First-principles data

Experiment gives SiC (6H, P63mc) a defect level above the valence band of 300 meV (for B, shallow acceptor) and a defect level above the valence band of 0.35 eV (for B, acceptor). With r2SCAN with HSE06 band edges, we obtain for Si-site B in moissanite-6H (SiC) (Wyckoff site 2b, x = 1/3, y = 2/3, z = 0.17) (remark: further charges may be stable) a (0/−1) thermodynamic transition level above the valence band edge of 0.42 eV and a (0/−1) thermodynamic transition level below the conduction band edge of 2.50 eV.
Calculations on F vacancy in C20H10BF2N3S4 (P-1) (site 2i at 0.4 0.78 0.13, in equilibrium with the phases into which the crystal would decompose) with r2SCAN+rVV10 with HSE06 band edges (remark: further charges may be stable) yield a formation energy with the Fermi level at midgap of 1.37 eV.